Simulation summary

RbCuH2 (space group Fd-3m) was studied in r2SCAN meta-GGA, where its valence-band separation E_v1 − E_v2 equals 0.00 eV.
Within r²SCAN+rVV10, AgSb2TeS3 (space group R-3m, #166) is found to have a second-order elastic constant C11 of 90.2 GPa, a second-order elastic constant C12 of 59.7 GPa, a second-order elastic constant C13 of 40.1 GPa, a second-order elastic constant C33 of 68.8 GPa, a second-order elastic constant C44 of 9.6 GPa and a second-order elastic constant C14 of 3.7 GPa.
Within r2SCAN meta-GGA, Gd5Y3O12 (space group I212121) is found to have an onset of opposite-spin states below the top of the valence band of 0.03 eV and a spin splitting between the conduction band edges of 0.04 eV.
Ga2PtMg (space group Cmcm, #63) was studied in r2SCAN meta-GGA, where its σ_abs/V for a small spherical nanoparticle in water at λ = 400–700 nm equals 18 μm²/μm³ and its σ_abs/V for a small spherical nanoparticle in water at λ = 700–1350 nm equals 4.2 μm²/μm³.
BiSr4At5 (space group C2/m, #12) was studied in r²SCAN+rVV10, where its average Bader volume of Sr equals 21.5 Å³, its average Bader volume of Bi equals 59.2 Å³ and its average Bader volume of At equals 61.7 Å³.
Zr2Sc4C3S3 (space group C2/c, #15) was studied in r2SCAN meta-GGA, where its ΔE_f equals -1.55 eV per atom.
SnZrSeS3 (space group Pmn21, #31) was studied in r²SCAN+rVV10, where its electron occupation of the 3p subshell per sulfur atom equals 4.6 and its occupied S 3p band centre relative to the VBM equals -2.20 eV.
Sc6Ge2PSe3 (space group C2/m, #12) was studied in r2SCAN meta-GGA, where its EFG V_zz (Ge) equals -0.48 ×10²¹ V/m², its electric field gradient asymmetry η at the germanium nucleus equals 0.12, its abs(C_Q) for Ge equals 2.29 MHz, its highest nuclear quadrupole resonance frequency of germanium equals 0.381 MHz, its EFG V_zz (P) equals -0.37 ×10²¹ V/m² and its electric field gradient asymmetry η at the phosphorus nucleus equals 0.26.
CsRhS2O8 (space group P-3, #147) was studied in r2SCAN meta-GGA, where its density-of-states mass of conduction electrons equals 32 m₀, its effective DOS N_c (T = 300 K) equals 4.5e+21 cm⁻³, its energy offset of the second conduction band from the first equals 0.00 eV, its effective hole mass equals 25 m₀, its effective hole mass for density of states calculations equals 29 m₀ and its hole effective density of states (Nv) at 300 K equals 3.9e+21 cm⁻³.
Within r2SCAN meta-GGA, NiCo (space group P-3m1, #164) is found to have an average Bader volume of Co of 10.4 Å³ and an average Bader volume of Ni of 10.8 Å³.
Within r²SCAN+rVV10, C18H14BrNO2S (space group P-1, #2) is found to have a mean net atomic charge of C from Bader analysis of 0.12 e, a mean net atomic charge of H from Bader analysis of 0.06 e, a mean net atomic charge of O from Bader analysis of -1.18 e, a mean net atomic charge of N from Bader analysis of -1.33 e, a mean net atomic charge of S from Bader analysis of 0.80 e and a mean net atomic charge of Br from Bader analysis of -0.09 e.
IrNi2Ti (space group P4/mmm, #123) was studied in r2SCAN meta-GGA, where its titanium 3d density of states at the Fermi energy per eV per titanium atom equals 0.18, its nickel 3d density of states at the Fermi energy per eV per nickel atom equals 0.66 and its iridium 5d density of states at the Fermi energy per eV per iridium atom equals 0.42.